Computed values

cyclo[C(CHC)CH(O)CHCHCHCH]* + O* → cyclo[C(CHC)CH(O)CHCCHCH]* + OH* on Ru(10-11); r2SCAN+rVV10//rev-vdW-DF2 (remark: not checked against measurements); ΔE of reaction with adsorbates at infinite separation 0.52 eV